{"formula": "monoclinic Ca1 O6 Sr5 (010)", "sg": "C2/m", "case": "5.4 Å thick layer", "xc": "r2SCAN+D3(BJ)", "theoretical bandgap energy [eV]": 1.46}
{"formula": "RuNi4Al5", "sg": "P4/m", "case": "neutral Al vacancy (14-fold site), 30-atom cell, from the pure elements", "xc": "TM", "remark": "doubtful: it includes the strain energy of another functional's geometry", "E_f [eV]": 3.25}
{"formula": "rhombohedral ordered Mg₀.₄Zn₀.₆S₀.₄Te₀.₆ (11-20)", "sg": "R3m", "case": "8.4 Å thick layer", "xc": "SevenNet-l3i5 (machine-learned potential)", "surface energy γ [J/m^2]": 0.22}
{"formula": "trigonal C1 N3 Ta2 V2", "sg": "P3m1", "case": "neutral C antisite on the N site (C_{N}) (site 1 of 3), supercell size: 32 atoms", "xc": "vdW-DF2", "N(E) within ~0.4 eV of E_F [states/eV per atom]": 0.728}
{"formula": "hexagonal B1 Ca1 Pt3", "sg": "P-6m2", "case": "Ga substitutional on B (Ga_{B}), sublattice concentration 1/6", "xc": "DFT-PBEsol", "N(E) within ~0.4 eV of E_F [states/eV per atom]": 0.245}
{"formula": "trigonal C1 N6 Nb4 Ta3", "sg": "P3m1", "case": "As substitutional on N (As_{N}) (site 1 of 6), 16.7% As doping", "xc": "GAM", "N(E) within ~0.4 eV of E_F [states/eV per atom]": 0.312}
{"formula": "orthorhombic Cu1 Hg1 I1 S1 (100)", "sg": "Pna2₁", "case": "10.6 Å thick layer", "xc": "DFT-PBEsol", "ionization potential [eV]": 5.08}
{"formula": "InSn2Se4", "sg": "I-42d", "case": "(110) surface, 7.0 Å film", "xc": "DFT-PBEsol", "N(E) within ~0.2 eV of E_F [states/eV per atom]": 0.269}
{"formula": "trigonal ordered Sn₀.₅Ge₁.₅C", "sg": "P3m1", "xc": "DFT-PBEsol", "lowest ω_opt(Γ) (< 0 if imaginary) [cm-1]": 65.96}
{"formula": "trigonal Ge1 Se11 Ta6", "sg": "P3", "case": "distant dopant pair", "xc": "r2SCAN+D3(BJ)", "closest separation of the Ge atom pair [angstrom]": 4.906}
{"formula": "tetragonal Pb3 Se1 Sn2 Te4", "sg": "I4/mmm", "xc": "MACE-MPA-0 (machine-learned potential)", "cell volume per atom [A^3/atom]": 33.3}
{"formula": "tetragonal Au2 Ho1 Si2 (100)", "sg": "I4/mmm", "case": "8.5 Å thick layer", "xc": "DFT-PBEsol", "N(E) within ~0.2 eV of E_F [states/eV per atom]": 1.210, "spin polarization near the Fermi level [%]": -66.11, "largest single-site spin moment (m_max) [μ_B]": 3.550}
{"formula": "orthorhombic ordered K₀.₅Rb₁.₅GeI₄", "sg": "Amm2", "xc": "GW (G₀W₀@r2SCAN)", "theoretical bandgap energy [eV]": 1.69}
{"formula": "orthorhombic As1 La2 Te1", "sg": "Pmmn", "xc": "r2SCAN+D4", "N(E) within ~0.4 eV of E_F [states/eV per atom]": 0.427}
{"formula": "In2Ga5P4As3", "sg": "Cm", "case": "Zn substituting for Ga (site 2 of 5), 1 in 10", "xc": "PET-MAD-S 1.6 (machine-learned potential)", "ΔE_sub [eV]": 0.48}
{"formula": "In1 La1 Zn2", "case": "thin film exposing the (001) face, thickness t ≈ 8 Å (ordered-cell indices), Al substitution at the outermost In sites", "xc": "hybrid DFT (HSE06)", "work function Φ [eV]": 3.24}
{"formula": "trigonal Ag1 Au1 F6", "sg": "P312", "case": "neutral native Ag interstitial (Agᵢ), supercell size: 24 atoms", "xc": "DFT-PBEsol", "net μ_spin per cell [μ_B]": 1, "largest single-site spin moment (m_max) [μ_B]": 0.163}
{"formula": "BaSrPd2Ga2", "sg": "P-3m1", "case": "neutral Ba interstitial, 24-atom cell, from the pure elements", "xc": "hybrid DFT (HSE06)", "remark": "doubtful: it includes the strain energy of another functional's geometry", "E_f [eV]": 1.98}
{"formula": "orthorhombic ordered Hg₀.₂₅Zn₀.₇₅S₀.₂₅Te₀.₇₅", "sg": "Amm2", "case": "neutral vacancy on the Te sublattice (V_{Te}) (next to 4 Zn), 32-atom simulation cell, with respect to the elemental phases", "xc": "DFT (r2SCAN)", "E_f [eV]": 3.26}
{"formula": "trigonal Au3 C6 K1 N6 Ni1", "sg": "P312", "case": "Ge substitutional on C (Ge_{C}), sublattice concentration 1/12", "xc": "DFT-PBEsol", "theoretical largest energy gap near the Fermi level [eV]": 0.803, "theoretical ε(lowest unoccupied) − ε(highest occupied) [eV]": 0.803}
{"formula": "cubic Fe13 Ge3", "sg": "Pm-3m", "case": "Bi substitutional on Ge (Bi_{Ge}), sublattice concentration 1/6", "xc": "MACE-MPA-0 (machine-learned potential)", "ΔE_sub [eV]": 2.72}
{"formula": "orthorhombic Cu2 Ti1 (010)", "sg": "Cmcm", "case": "11.3 Å thick layer", "xc": "SCAN+rVV10", "work function Φ [eV]": 4.72}
{"formula": "VW2Ge3Si3", "sg": "I4mm", "case": "In substituting for Ge (next to 1 Ge, 4 Si, 1 V and 4 W), 1 in 12", "xc": "PET-MAD-S 1.6 (machine-learned potential)", "ΔE_sub [eV]": 1.50}
{"formula": "YNb2Ru3", "sg": "P4/mmm", "case": "neutral Nb interstitial, 24-atom cell", "xc": "DFT (LDA)", "N(E) within ~0.4 eV of E_F [states/eV per atom]": 0.832}